formula, space group, system, method, remark, formation energy [eV per atom]
Mg4Zn3O7, R-3m, R-3m order with 43% unlike pairs, DFT (PBE), -, -2.12
Ta₂MnFe, P4/mmm, -, DFT (PBE), -, -0.21
SnCSiO₆, P2, -, DFT-LDA, -, -1.88
Ge₂SiC₂, R3m, -, DFT (PBEsol), -, 0.69
MnFeNi6, Pmm2, -, MACE-MPA-0 (machine-learned potential), -, -0.07
LaGe3, Pm-3m, -, r2SCAN meta-GGA, -, -0.39
KNa4CuSb2, R-3m, -, PBEsol+SOC, doubtful: it includes the strain energy of another functional's geometry, -0.33
CdSnSe₂, P4/nmm, -, RPBE, doubtful: it includes the strain energy of another functional's geometry, -0.29